With rev-vdW-DF2, we obtain for BiSnSbTe<sub>4</sub> (R3m, No. 160) a lattice constant a of 4.404 Å, a lattice parameter c of 41.73 Å, a density of 6.822 g/cm^3, a mean nearest-neighbour distance of 3.103 Å and an average interlayer spacing of 13.91 Å.
Calculations on silicon carbide (Pm, No. 6) with GFN1-xTB (tight binding) yield a density of states within about 0.4 eV of the Fermi energy of 0.120 states/eV per atom.
With DFT-PBEsol, we obtain for Ga<sub>9</sub>In<sub>2</sub>AlN<sub>12</sub> (Cm, No. 8) a V/N of 11.9 A^3/atom.
With DFT-PBEsol, we obtain for a (110)-oriented surface of cubic scandium nitride (6.3 Å slab) a calculated lowest direct bandgap of 1.055 eV. In experiments on bulk ScN (rock-salt, Fm-3m), the smallest direct gap is 2.1 eV.